Simulation summary

Within band alignment in G0W0 (on r2SCAN's bands), the (10-11) surface of Na2SO4 [P6222] (remark: a learned potential puts a cut that couldn't be used 0.06 J/m² lower) is found to have an ionisation potential of the most stable crystal face from one-shot GW of 7.86 eV and a depth of the G0W0 quasiparticle conduction band edge below the vacuum level of -0.63 eV.
The (1 1 0) facet of Li8Zn4GaGe2VS16 [#111] was studied in band alignment in G0W0 (on r2SCAN's bands) (remark: a learned potential puts a cut that couldn't be used 0.12 J/m² lower), where its ionisation potential of the most stable crystal face from one-shot GW equals 7.18 eV and its depth of the G0W0 quasiparticle conduction band edge below the vacuum level equals 3.87 eV.
The (1 0 0) facet of Ba7SrTi8O24 [#107] was studied in band alignment in G0W0 (on r2SCAN's bands) (remark: about 1.1 eV more on a face of like energy), where its ionisation potential of the most stable crystal face from one-shot GW equals 6.41 eV and its depth of the G0W0 quasiparticle conduction band edge below the vacuum level equals 2.89 eV.
Within band alignment in G0W0 (on r2SCAN's bands), the (100) surface of RaSrSi2N4 [P21/c] is found to have an ionisation potential of the most stable crystal face from one-shot GW of 2.09 eV and a depth of the G0W0 quasiparticle conduction band edge below the vacuum level of -2.11 eV.